Calculated properties

1. ThCr2Si2-type Co2SrP2: r²SCAN mean Bader basin volume (Sr) 18.0 Å³, mean Bader basin volume (Co) 11.8 Å³, mean Bader basin volume (P) 20.4 Å³